(PH4)(HI2) (Cm) / r2SCAN+rVV10 shifted to the HSE06 gap / refractive index at 35° from [001] at a wavelength of 589 nm: 1.83 / b-axis refractive index at 589 nm: 1.85 / refractive index at 589 nm in a direction 52° from the a axis: 2.24
Sr2CuReO6 (C2/m) / r2SCAN shifted to the HSE06 gap / refractive index nearly perpendicular to (100) at a wavelength of 589 nm: 1.62 / b-axis refractive index at 589 nm: 2.15 / refractive index at 3° from [001] at a wavelength of 589 nm: 2.19
Rb3LaNp2Te6 (C2/m) / r2SCAN+rVV10 shifted to the HSE06 gap / refractive index at 9° from [001] at a wavelength of 589 nm: 2.49 / refractive index nearly perpendicular to (100) at a wavelength of 589 nm: 2.94 / b-axis refractive index at 589 nm: 3.32
Na2NiNpO6 (I4/mmm) / r2SCAN+U shifted to the HSE06 gap / ordinary-ray index of refraction at a wavelength of 589 nm: 3.67 / index of refraction for c-polarized light (589 nm): 2.51
TlBaO2Br (Cmcm) / r2SCAN shifted to the HSE06 gap / refractive index along the a axis at 589 nm: 2.01 / b-axis refractive index at 589 nm: 2.22 / index of refraction for c-polarized light (589 nm): 1.98
rhenium dioxide trifluoride (P21/c) / r2SCAN+rVV10 shifted to the HSE06 gap / refractive index along the a axis at 589 nm: 1.81 / n(589 nm, E ⊥ ab): 1.89 / b-axis refractive index at 589 nm: 2.05
C8H4O4Sn (C2) / r2SCAN+rVV10 shifted to the HSE06 gap / b-axis refractive index at 589 nm: 1.87 / refractive index at 12° from [001] at a wavelength of 589 nm: 1.91 / refractive index at 589 nm in a direction 17° from the a axis: 2.12
C15H13Br2MnN3 (P-1) / r2SCAN+rVV10 shifted to the HSE06 gap / refractive index at 49° from [001] at a wavelength of 589 nm: 1.72 / principal refractive index at 589 nm (48° from b): 1.85 / refractive index at 589 nm in a direction 55° from the a axis: 2.02
Na3UO4 (P2/c) / r2SCAN+U shifted to the HSE06 gap / refractive index at 589 nm in a direction 10° from the a axis: 1.77 / b-axis refractive index at 589 nm: 1.87 / refractive index n for 589 nm light polarised almost normal to the a–b plane: 1.88
NaHg2O2I (P6222) / r2SCAN shifted to the HSE06 gap / ordinary-ray index of refraction at a wavelength of 589 nm: 2.39 / index of refraction for c-polarized light (589 nm): 2.14
K3BiPu2Te6 (C2/m) / r2SCAN+rVV10 shifted to the HSE06 gap / n(589 nm, E ⊥ ab): 2.52 / b-axis refractive index at 589 nm: 2.87 / refractive index along the a axis at 589 nm: 2.96
Na2BrF8 (C2/m) / r2SCAN shifted to the HSE06 gap / refractive index at 589 nm in a direction 24° from the a axis: 1.61 / b-axis refractive index at 589 nm: 1.62 / refractive index at 46° from [001] at a wavelength of 589 nm: 1.82
germanium selenide (I4/m) / r2SCAN+rVV10 shifted to the HSE06 gap / ordinary-ray index of refraction at a wavelength of 589 nm: 4.26 / index of refraction for c-polarized light (589 nm): 6.53; vs measured: GeSe (Pnma): refractive index = 4.25 (at 589 nm)
CsBaVS4 (Pnma) / r2SCAN+rVV10 shifted to the HSE06 gap / refractive index along the a axis at 589 nm: 2.52 / b-axis refractive index at 589 nm: 2.60 / index of refraction for c-polarized light (589 nm): 2.51
GdNpO4 (P4/mmm) / r2SCAN shifted to the HSE06 gap / ordinary-ray index of refraction at a wavelength of 589 nm: 2.94 / index of refraction for c-polarized light (589 nm): 2.33
rubidium hexafluorotitanate (P63mc) / r2SCAN shifted to the HSE06 gap / ordinary-ray index of refraction at a wavelength of 589 nm: 1.52 / index of refraction for c-polarized light (589 nm): 1.51
RbKPb2F6 (Amm2) / r2SCAN shifted to the HSE06 gap + spin-orbit coupling / refractive index along the a axis at 589 nm: 1.70 / b-axis refractive index at 589 nm: 1.69 / index of refraction for c-polarized light (589 nm): 1.67
AgRhO2 (P63/mmc) / r2SCAN shifted to the HSE06 gap / ordinary-ray index of refraction at a wavelength of 589 nm: 3.09 / index of refraction for c-polarized light (589 nm): 3.30
Na3Tm2BiS6 (C2/m) / r2SCAN shifted to the HSE06 gap / n(589 nm, E ⊥ ab): 2.41 / refractive index along the a axis at 589 nm: 2.60 / b-axis refractive index at 589 nm: 2.60
Sc7BBr12 (R-3) / r2SCAN+rVV10 shifted to the HSE06 gap / ordinary-ray index of refraction at a wavelength of 589 nm: 3.26 / index of refraction for c-polarized light (589 nm): 2.05
Mg2SiSe4 (I-42m) / r2SCAN+rVV10 shifted to the HSE06 gap / ordinary-ray index of refraction at a wavelength of 589 nm: 2.33 / index of refraction for c-polarized light (589 nm): 2.27
K2ThO3 (C2/m) / r2SCAN shifted to the HSE06 gap / n(589 nm, E ⊥ ab): 1.77 / b-axis refractive index at 589 nm: 1.82 / refractive index along the a axis at 589 nm: 1.82
K3NpTi2Te6 (C2/m) / r2SCAN+rVV10 shifted to the HSE06 gap / principal refractive index at 589 nm (32° from b): 1.85 / refractive index at 589 nm in a direction 32° from the a axis: 2.36 / n(589 nm, E ⊥ ab): 2.61
CuAu-ordered copper indium sulfide (P-4m2) / r2SCAN shifted to the HSE06 gap / ordinary-ray index of refraction at a wavelength of 589 nm: 2.74 / index of refraction for c-polarized light (589 nm): 2.88; vs measured: CuInS2 (I-42d): refractive index = 2.602 (at 2000 nm, in the basal plane), refractive index = 2.5918 (at 2000 nm, along c)